Computed values

Task: estimate the HSE06 result for Ni<sub>2</sub>PtCo<sub>3</sub>Fe<sub>2</sub> (Cmmm) (remark: doubtful: the cell isn't fully relaxed).
Answer: volume 12.4 Å^3/atom

Task: estimate the PBEsol result for W2Mo2Ru10AgIr (Imm2).
Answer: volume 14.0 Å^3/atom

Q: What does MACE-MPA-0 (machine-learned potential) give for CuAgCo (P2/m)?
A: The volume is 13.7 Å^3/atom.

Task: estimate the PET-OMat-S (machine-learned potential) result for Zn<sub>4</sub>AgSc (P6<sub>3</sub>mc).
Answer: volume 16.4 Å^3/atom